Within PBEsol, tetragonal Fe1 Ta5 (space group P4/mmm, tetragonal) is found to have a magnetic moment per atom of 0.1 μB per atom.